Calculated properties

Calculations on wz-Al0.67Sc0.33N:Zn,Ti with 4.17% Zn and 4.17% Ti as percentages of all cation sites (stress-free, one quasi-random Al28Sc16Ti2Zn2N48 cell) with r2SCAN (remark: not checked against measurements) yield a lattice constant a of 3.281 Å and a lattice constant c of 5.017 Å.